Crystal, Space group, Method, Remark, net spin moment [Bohr magnetons per atom]
Sc6SbSe3, "P21/m, no. 11", DFT (r2SCAN), -, 0.00
AlBiO3, "Pmc21, no. 26", DFT (r2SCAN), -, 0.00
Sb5O6Cl3, R-3c, hybrid DFT (HSE06), -, 0.00
Ti8PdAs4Te8, "R-3m, no. 166", DFT (r2SCAN), -, 0.00
RuCd7Ag16Si8Te8Se24, "Cm, no. 8", r2SCAN+rVV10, -, 0.00
Ba40NbGeBi14O16, "I4/mmm, no. 139", r2SCAN+rVV10, -, 0.00
BaSiP2, "I4/mcm, no. 140", r2SCAN+rVV10, -, 0.00
Sc3RbO5, "C2/m, no. 12", r2SCAN+rVV10, -, 0.00
MoTaRbSeS3, "Pmm2, no. 25", r2SCAN+rVV10, -, 0.00
Ti4MnCu3Cd2, P4mm, DFT (r2SCAN), -, 0.00
Tc4Mo18Nb3S47, "P31m, no. 157", r2SCAN+rVV10, the magnetic order is undecided, 0.04
Y4Ru3Pt9, Pm-3m, DFT (r2SCAN), the magnetic order is undecided, 0.00
TiLaClF6, "Pnma, no. 62", DFT (r2SCAN), -, 0.00
SnMgK2O4, "Pc, no. 7", hybrid DFT (HSE06), -, 0.00
HfCs2I4Br2, "C2/m, no. 12", r2SCAN+rVV10, -, 0.00
Os2LaSi, "Cmcm, no. 63", r2SCAN+rVV10, -, 0.00
Nb8AlB7O32, "I-42m, no. 121", r2SCANh, -, 0.00
NbNaO3, "P-1, no. 2", DFT (r2SCAN), -, 0.00
Ag2VO4H, "P21, no. 4", optB88-vdW, -, 0.00
AlPd4Ca, "P4/mmm, no. 123", DFT (r2SCAN), -, 0.00
CoW2Ge, "P4/nmm, no. 129", DFT (r2SCAN), -, 0.00
OsW2N, "P-6m2, no. 187", DFT-PBEsol, -, 0.00
V4Ag3S8, "Cm, no. 8", DFT (r2SCAN), -, 0.47
W7Ti30N39, "P-31m, no. 162", DFT (r2SCAN), -, 0.00
AuGe2, "Pa-3, no. 205", DFT (r2SCAN), -, 0.00
AuAg24Ca7F48, "Cmm2, no. 35", DFT (r2SCAN), the magnetic order is undecided, 0.09
Ga23ZnRu8, "C2/m, no. 12", DFT (r2SCAN), -, 0.00
Sn8PbZn16Si7P32, "P-4, no. 81", r2SCANh, -, 0.00
La2SiO2N2, Pnma, DFT (r2SCAN), -, 0.00
SnCrTe2, "R-3m, no. 166", r2SCAN+rVV10, -, 1.01
Cu2TlSiSe4, "I-42m, no. 121", r2SCAN+rVV10, -, 0.00
LaMoO5, P21/c, DFT (r2SCAN), -, 0.00